Simulation summary

We ran HISS on a Ga vacancy near the interface of Al2O3 on As-terminated In0.5Ga0.5As(001) (5.4 Å into the In0.5Ga0.5As from interface 1, the upper As-terminated (001) face of In0.5Ga0.5As against Al2O3, at a site bonded to 4 As) (remark: one site in one model; the defect moves or rebonds away from this site; the same calculation in HSE06 missed its lab check) and found that its ε(+3/+1) − E$_{VBM}$, In$_{0.5}$Ga$_{0.5}$As is 0.06 eV and its ε(+1/-3) − E$_{VBM}$, In$_{0.5}$Ga$_{0.5}$As is 0.76 eV.